First-principles data

formula  symmetry  case  functional  remark  result
CdHg2S3  I-4m2  -  HSE06  -  calculated minimum vertical band gap 0.901 eV
(100)-oriented TiSiSb surface  P4/nmm, tetragonal  10.8 Å thin film  HSE06  -  mean density of states in a window of roughly ±0.2 eV centred on E_F 0.464 states/eV per atom
TiNbMoAl₂  P1̄, triclinic  -  LDA  -  calculated band gap E_g 0.00 eV
D03 Fe₃Ge  -  substitutional Ni impurity at the Fe site (next to 4 Fe and 4 Ge), substituted fraction x = 1/24  PBEsol  -  mean density of states in a window of roughly ±0.4 eV centred on E_F 0.840 states/eV per atom; spin polarization near the Fermi level 1.36 %; net spin magnetization integrated over the cell 39.47 Bohr magnetons; largest single-site spin moment (m_max) 2.591 Bohr magnetons
(100)-oriented UCuAs₂ surface  P4/nmm, tetragonal  5.9 Å thin film  HSE06  -  mean density of states in a window of roughly ±0.2 eV centred on E_F 0.175 states/eV per atom; spin polarization near the Fermi level 73.98 %; largest single-site spin moment (m_max) 2.363 Bohr magnetons
Sc₃Pd₂Al₃Si  P6̄2m, hexagonal  -  BLYP  doubtful: it includes the strain energy of another functional's geometry  formation energy per atom -0.73 eV/atom
Al₄PAs₃  Pm, monoclinic  neutral Al vacancy (site 3 of 4), cell size N_atoms = 32  r²SCAN  -  average outward relaxation of the first-neighbor shell around the defect -0.026 Å; maximum change in position of a host atom 0.084 Å
SmTlSe₂  R3̄m, rhombohedral  -  r²SCAN  -  V/N 30.5 Å3/atom
In7GaS8  Pm  Si substituting for In (site 5 of 5), 7.14% Si  r²SCAN  -  calculated widest gap in the density of states around E_F 1.578 eV; calculated E_LUMO − E_HOMO 0.000 eV
CaNi₃Al₂  P6/mmm, hexagonal  neutral Al antisite on the Ni site, 36-atom cell, chemical potentials of the pure elements  HSE06  doubtful: it includes the strain energy of another functional's geometry  defect formation energy 0.71 eV
KCuSe  P6₃/mmc, hexagonal  substitutional P impurity at the Se site, substituted fraction x = 1/8  HSE06  doubtful  calculated widest gap in the density of states around E_F 1.232 eV
(112̄0)-oriented LaPdAuAg surface  R3m, rhombohedral  4.6 Å thin film  HSE06  -  mean density of states in a window of roughly ±0.2 eV centred on E_F 0.373 states/eV per atom